Within r2SCAN+rVV10, monoclinic Bi$_3$Au$_2$ [P2$_1$/m] is found to have a mean Bader atomic volume of gold of 24.6 Å3 and a mean Bader atomic volume of bismuth of 29.9 Å3.
hexagonal IrRhNi$_6$ [P$\bar{6}$m2] was studied in r²SCAN, where its mean Bader atomic volume of nickel equals 10.3 Å3, its mean Bader atomic volume of rhodium equals 14.4 Å3 and its mean Bader atomic volume of iridium equals 16.3 Å3.
Within r2SCAN+rVV10, orthorhombic Bi$_2$Sn$_2$Sr$_5$ [Cmce] is found to have a mean Bader atomic volume of strontium of 22.6 Å3, a mean Bader atomic volume of tin of 50.8 Å3 and a mean Bader atomic volume of bismuth of 59.0 Å3.
orthorhombic Sn$_3$Ca$_3$Sr$_4$N$_2$ [Cmmm] was studied in r²SCAN, where its mean Bader atomic volume of strontium equals 20.5 Å3, its mean Bader atomic volume of calcium equals 15.7 Å3, its mean Bader atomic volume of tin equals 51.2 Å3 and its mean Bader atomic volume of nitrogen equals 21.5 Å3.
tetragonal AgCu$_3$Pd$_{12}$ [P4/mmm] was studied in r²SCAN, where its mean Bader atomic volume of palladium equals 15.3 Å3, its mean Bader atomic volume of copper equals 11.1 Å3 and its mean Bader atomic volume of silver equals 14.7 Å3.
Within r²SCAN, triclinic Ca$_3$Sr$_2$Ba$_2$ [P$\bar{1}$] is found to have a mean Bader atomic volume of barium of 50.4 Å3, a mean Bader atomic volume of strontium of 46.8 Å3 and a mean Bader atomic volume of calcium of 57.8 Å3.
cubic PdRuNb$_6$ [Pm$\bar{3}$] was studied in r²SCAN, where its mean Bader atomic volume of niobium equals 15.8 Å3, its mean Bader atomic volume of ruthenium equals 21.7 Å3 and its mean Bader atomic volume of palladium equals 20.8 Å3.
tetragonal AuNi$_2$La$_5$ [I4/mcm] was studied in r²SCAN, where its mean Bader atomic volume of lanthanum equals 26.4 Å3, its mean Bader atomic volume of nickel equals 23.7 Å3 and its mean Bader atomic volume of gold equals 35.8 Å3.
Within r2SCAN+rVV10, rhombohedral ScYSb$_2$ [R$\bar{3}$m] is found to have a mean Bader atomic volume of yttrium of 16.6 Å3, a mean Bader atomic volume of scandium of 12.4 Å3 and a mean Bader atomic volume of antimony of 40.1 Å3.
hexagonal Ru$_3$Co [P$\bar{6}$m2] was studied in r²SCAN, where its mean Bader atomic volume of cobalt equals 11.0 Å3 and its mean Bader atomic volume of ruthenium equals 13.6 Å3.
SrCaMgSbAs [Cmc21] was studied in r2SCAN+rVV10, where its mean Bader atomic volume of strontium equals 20.8 Å3, its mean Bader atomic volume of calcium equals 16.4 Å3, its mean Bader atomic volume of magnesium equals 7.6 Å3, its mean Bader atomic volume of antimony equals 52.3 Å3 and its mean Bader atomic volume of arsenic equals 50.2 Å3.
Within r²SCAN, HoCuAl [P-62m] is found to have a mean Bader atomic volume of holmium of 16.8 Å3, a mean Bader atomic volume of copper of 22.9 Å3 and a mean Bader atomic volume of aluminum of 16.0 Å3.
Within r²SCAN, LaMnGe3 [I4mm] is found to have a mean Bader atomic volume of lanthanum of 22.3 Å3, a mean Bader atomic volume of manganese of 14.1 Å3 and a mean Bader atomic volume of germanium of 21.5 Å3.
Within r²SCAN, tetragonal Pd$_6$FeCr [P4/mmm] is found to have a mean Bader atomic volume of chromium of 10.8 Å3, a mean Bader atomic volume of iron of 10.7 Å3 and a mean Bader atomic volume of palladium of 15.9 Å3.
monoclinic VBi$_2$Se$_4$ [C2/m] was studied in r2SCAN+rVV10, where its mean Bader atomic volume of bismuth equals 24.4 Å3, its mean Bader atomic volume of vanadium equals 12.5 Å3 and its mean Bader atomic volume of selenium equals 30.2 Å3.
hexagonal Bi$_3$PdZr$_5$ [P6$_3$/mcm] was studied in r²SCAN, where its mean Bader atomic volume of zirconium equals 17.1 Å3, its mean Bader atomic volume of palladium equals 22.5 Å3 and its mean Bader atomic volume of bismuth equals 30.9 Å3.
Within r²SCAN, cubic AlAu$_6$Ca$_{12}$ [Im$\bar{3}$] is found to have a mean Bader atomic volume of calcium of 18.2 Å3, a mean Bader atomic volume of gold of 44.0 Å3 and a mean Bader atomic volume of aluminum of 80.3 Å3.
brannerite-type copper metavanadate [C2/m] was studied in r2SCAN+U, where its mean Bader atomic volume of copper equals 9.2 Å3, its mean Bader atomic volume of vanadium equals 6.7 Å3 and its mean Bader atomic volume of oxygen equals 12.7 Å3.
Within r²SCAN, tetragonal Al$_4$Zn$_3$PdLa$_2$ [P$\bar{4}$m2] is found to have a mean Bader atomic volume of lanthanum of 22.9 Å3, a mean Bader atomic volume of palladium of 26.9 Å3, a mean Bader atomic volume of zinc of 23.2 Å3 and a mean Bader atomic volume of aluminum of 14.1 Å3.
Within r2SCAN+rVV10, orthorhombic NaK$_2$I$_3$ [Immm] is found to have a mean Bader atomic volume of potassium of 22.3 Å3, a mean Bader atomic volume of sodium of 11.0 Å3 and a mean Bader atomic volume of iodine of 60.6 Å3.
monoclinic Ag$_4$Pd$_2$Ba$_3$ [C2/m] was studied in r²SCAN, where its mean Bader atomic volume of barium equals 27.9 Å3, its mean Bader atomic volume of palladium equals 29.5 Å3 and its mean Bader atomic volume of silver equals 28.0 Å3.
Within r²SCAN, trigonal NaKTeF$_6$ [P312] is found to have a mean Bader atomic volume of potassium of 21.0 Å3, a mean Bader atomic volume of sodium of 8.3 Å3, a mean Bader atomic volume of tellurium of 13.4 Å3 and a mean Bader atomic volume of fluorine of 18.7 Å3.
orthorhombic Co$_6$MgAsP$_3$ [Amm2] was studied in r²SCAN, where its mean Bader atomic volume of magnesium equals 5.3 Å3, its mean Bader atomic volume of cobalt equals 10.4 Å3, its mean Bader atomic volume of arsenic equals 16.8 Å3 and its mean Bader atomic volume of phosphorus equals 14.1 Å3.
Within r²SCAN, cubic BaF2 [Fm-3m] is found to have a mean Bader atomic volume of barium of 24.2 Å3 and a mean Bader atomic volume of fluorine of 16.6 Å3.